DFT results

LDA gives L12 Ni3Ge ([111] axis strained uniaxially by +1.6%) an avg. Fermi velocity v_F of 1.631 10⁵ m/s.
PW91 gives WNb3 (No. 123) a calculated band gap of 0.00 eV.
PET-MAD-S 1.6 (machine-learned potential) gives MoVC2 (No. 160) a lowest ω_opt(Γ) (< 0 if imaginary) of 125.7 cm-1.
PBEsol predicts that rock-salt LaSb ((001)-plane biaxial strain: -2%) has a ρ_0 × λ (∥ c) of 87.71 10⁻¹⁶ Ω m², a total energy per atom referenced to zero strain of 13.90 meV per atom and a mean in-plane stress (negative in compression) of -3.508 GPa.